tetragonal Ba2 Ir1 N1 Zn1 (P4/mmm)
functional: LDA
remark: doubtful: it includes the strain energy of another functional's geometry
formation energy: -0.50 eV/atom

trigonal C3 Si2 V1 (P3m1)
functional: MS1
net magnetic moment: 0.17 μB/atom